Simulation summary

- AgCd2GaTe4 (I-42m), under biaxial strain of +1% in the (001) plane, other dimensions fixed: PBEsol (remark: without LO-TO splitting) highest zone-center phonon frequency 189 cm-1
- SrZnP (C2/m): PBEsol (remark: without LO-TO splitting) highest zone-center phonon frequency 261 cm-1
- Pb3SnSe4 (R-3m), under biaxial strain of -1% in the (0001) plane: CHGNet 0.3.0 (machine-learned potential) (remark: without LO-TO splitting) highest zone-center phonon frequency 110 cm-1
- Pb3SnSSe3 (Cm): r2SCAN (remark: without LO-TO splitting) highest zone-center phonon frequency 184 cm-1
- Ti2MoSi (P42/mmc): PET-OMAD-S (machine-learned potential) (remark: without LO-TO splitting) highest zone-center phonon frequency 319 cm-1
- MgZnSSe (R3m), under biaxial strain of +3% in the (10-10) plane, other dimensions fixed: PBEsol (remark: without LO-TO splitting) highest zone-center phonon frequency 351 cm-1
- NbCoMo4 (Cmm2), +2.4% biaxial strain in the (001) plane: HSE06 (remark: without LO-TO splitting) highest zone-center phonon frequency 276 cm-1
- NaMgRhH6 (F-43m): PBEsol (remark: without LO-TO splitting) highest zone-center phonon frequency 1969 cm-1
- Mo3TiC2Sn2 (P3m1): PBEsol (remark: without LO-TO splitting) highest zone-center phonon frequency 672 cm-1
- Ni7Al (I4/mmm): r2SCAN (remark: without LO-TO splitting) highest zone-center phonon frequency 342 cm-1
- AgSnSb (F-43m), [001] axis strained uniaxially by +0.75%: PBEsol (remark: without LO-TO splitting) highest zone-center phonon frequency 112 cm-1
- stannite Cu2HgSnSe4 (I-42m): r2SCAN (remark: without LO-TO splitting) highest zone-center phonon frequency 229 cm-1
- CrCo2In Heusler alloy: SevenNet-l3i5 (machine-learned potential) (remark: without LO-TO splitting) highest zone-center phonon frequency 207 cm-1
- TiCu2Al (Fm-3m): EAM (force field) (remark: without LO-TO splitting) highest zone-center phonon frequency 244 cm-1
- MoNi2P2 (P-3m1): MACE-MPA-0 (machine-learned potential) (remark: without LO-TO splitting) highest zone-center phonon frequency 336 cm-1
- MgSc2GeO6 (R3): SevenNet-0 (machine-learned potential) (remark: without LO-TO splitting) highest zone-center phonon frequency 637 cm-1
- Cd6Hg2Se5Te3 (P3m1): PBEsol (remark: without LO-TO splitting) highest zone-center phonon frequency 187 cm-1
- ZnCd2Se3 (P3m1), -3% uniaxial strain along [0001]: PBEsol (remark: without LO-TO splitting) highest zone-center phonon frequency 233 cm-1
- InGaAl2N4 (R-3m), -3% uniaxial strain along [0001]: r2SCAN (remark: without LO-TO splitting) highest zone-center phonon frequency 767 cm-1
- Cu3AuN (Pm-3m): PET-OMAD-S (machine-learned potential) (remark: without LO-TO splitting) highest zone-center phonon frequency 563 cm-1
- CrSe (P63/mmc): HSE06 (remark: not the ground state; without LO-TO splitting) highest zone-center phonon frequency 247 cm-1
- Sr3NF3 (Pm-3m): r2SCAN (remark: without LO-TO splitting) highest zone-center phonon frequency 297 cm-1
- MgCd3S2Se2 (R3m), under biaxial strain of +1% in the (0001) plane: PET-OMat-S (machine-learned potential) (remark: without LO-TO splitting) highest zone-center phonon frequency 273 cm-1
- Ta5Mo (P-3m1): SevenNet-0 (machine-learned potential) (remark: without LO-TO splitting) highest zone-center phonon frequency 133 cm-1